Computed values

Task: estimate the r2SCAN+rVV10 result for the etch step (*N)2SiF2 + HF(g) + H2O(g) → (*N)SiF3 + *NH + H2O(g) (HF breaking the Si-N back bond, with H2O as the proton's relay; once the site has reacted with 1 HF) on amorphous Si3N4 with 4.3 NH2 and 4.3 NH per nm² (at the Si that starts bonded to F at 1.59, F at 1.60, N at 1.71 and N at 1.73 Å, whose 1.71 Å bond breaks, 1.16 nm² cell) (remark: not checked against measurements; a better way to the gas may need less; its edge-sharing tetrahedra may be unusually reactive; one patch of a glass that a learned potential made; one site of one small amorphous model; the surface is metastable, as it has a lower form).
Answer: energy required to desorb the volatile reaction product 0.47 eV

Q: What does HSE06-D3(BJ)//r2SCAN+rVV10 with a CCSD(T) cluster correction give for the reaction O-As(NMe2)2* + H2O → O-As(NMe2)(OH)* + HNMe2 (co-reactant's ligand exchange; following O-H* + As(NMe2)3 → O-As(NMe2)2* + HNMe2; the grafted As is bonded to one O of the surface) on α-cristobalite SiO2(101) with 4.9 single silanols per nm² (1.63 nm² cell) (remark: not checked against measurements; includes a rearrangement after desorption)?
A: The energy cost of releasing the product molecule from the surface into the gas phase is -0.38 eV.

Q: What does r2SCAN+rVV10 give for the etch step (*Si)2(*SiH)SiF + HF(g) + H2O(g) → (*Si)(*SiH)SiF2 + *SiH + H2O(g) (HF breaking the Si-Si back bond, with H2O as the proton's relay; doped with P; P in place of a subsurface Si, two bonds from the site) on H-Si(100) surface (2×1, 1 H on each dimer atom) (1.18 nm² supercell) (remark: not checked against measurements; a better way to the gas may need less; for very heavy doping, and the dopant's effect is uncertain by about 0.1 eV)?
A: The energy required to desorb the volatile reaction product is 0.41 eV.

Task: estimate the HSE06-D3(BJ)//r2SCAN+rVV10 result for the ligand transfer Cl* + SiI(CH3)3 → I* + SiCl(CH3)3, which hands I to a top Mg atom (originally bonded to 5 Cl) on MgCl2 (10-14) (surface unit cell of 1.56 nm²) (remark: not checked against measurements; includes a rearrangement after desorption).
Answer: reaction energy of the product desorption step 0.09 eV

Q: What does RPBE//r2SCAN+rVV10 give for the etch step *TaBr + *Br → TaBr2(g) (the Ta is an adatom, and takes Br from the terrace) on Ta(110) with 3.3×10¹⁴ Br/cm² on its terrace (surface unit cell of 1.23 nm²) (remark: not checked against measurements; the open-shell product is less sure)?
A: The reaction energy of the product desorption step is 3.74 eV and the E_des of the product from its lowest-energy adsorbed state found is 4.44 eV.

Q: What does HSE06-D3(BJ)//r2SCAN+rVV10 give for the reaction O-H* + Ti(NMe2)4 → O-Ti(NMe2)3* + HNMe2 (first ligand exchange) on OH-terminated 4H-SiC(0001) (one OH per surface Si) (surface cell area 0.98 nm²) (remark: not checked against measurements; includes a rearrangement after desorption; on the hexagonally stacked one of this polytype's two terraces)?
A: The E_des (product) is -0.42 eV.

Task: estimate the RPBE//r2SCAN+rVV10 result for the ligand transfer F* + SOCl2 → Cl* + SOFCl, which hands Cl to a top Zr atom (originally bonded to 6 F) on beta-ZrF4 (-111) (surface unit cell of 1.80 nm²) (remark: not checked against measurements; includes a rearrangement after desorption).
Answer: reaction energy of the product desorption step -0.84 eV

Task: estimate the r2SCAN+rVV10 result for the reaction O-H* + ZrCl4 → O-ZrCl3* + HCl (first ligand exchange) on chlorinated α-Al2O3(0001) bearing 5.1 nm⁻² terminal Cl and 5.1 nm⁻² bridging OH (1.37 nm² surface cell) (remark: not checked against measurements; includes a rearrangement after desorption).
Answer: energy cost of releasing the product molecule from the surface into the gas phase -0.25 eV

Task: estimate the r2SCAN+rVV10 result for the etch step *W + *OH + HF(g) → *W-F + H2O(g) (HF turning OH into H2O; once the site has reacted with 1 HF) on bare monoclinic WO3(001) (1.08 nm² cell) (remark: not checked against measurements; a better way to the gas may need less).
Answer: reaction energy of the product desorption step 2.24 eV

Task: estimate the rev-vdW-DF2//r2SCAN+rVV10 result for the etch step (*GeH)(*Si)2Si(OH) + HF(g) + H2O(g) → (*GeH)(*Si)SiF(OH) + *SiH + H2O(g) (HF breaking the Si-Si back bond, with H2O as the proton's relay) on Si0.5Ge0.5(100) surface with OH on the Si atom and H on the Ge atom of every dimer, on alternating sides of the dimer row (initial d(Si–O) = 1.66 Å, d(Si–Si) = 2.35 and 2.36 Å, d(Si–Ge) = 2.47 Å at the reacting Si, 2.35 Å bond cleaved, 1.22 nm² supercell) (remark: not checked against measurements; a better way to the gas may need less; one random arrangement of the alloy; other bonds change too).
Answer: energy required to desorb the volatile reaction product 0.44 eV

Q: What does r2SCAN+rVV10 give for the etch step (*Ge)3GeH + Br(g) → (*Ge)3Ge• + HBr(g) (Br• taking H) on H-covered Ge(111) with one adatom bound to each topmost Ge (1.25 nm² supercell) (remark: not checked against measurements)?
A: The energy required to desorb the volatile reaction product is 0.27 eV.

Task: estimate the rev-vdW-DF2//r2SCAN+rVV10 result for the etch step *Ga + *OH + HBr(g) → *Ga-Br + H2O(g) (HBr turning OH into H2O) on GaN(0001) surface with 3/4 ML OH and 1/4 ML H2O atop the surface Ga atoms (surface unit cell of 1.05 nm²) (remark: not checked against measurements; a better way to the gas may need less; other bonds change too; the polar slab has an unscreened field; the surface is metastable, as it has a lower form).
Answer: reaction energy of the product desorption step 0.09 eV